Calculated properties

optB88-vdW predicts that BaSr2SiO5 (#69) (remark: doubtful: it includes the strain energy of another functional's geometry) has an energy relative to the composition-weighted average of Ba3SiO5 and Sr3SiO5 in their I4/mcm forms of 43.38 meV atom⁻¹.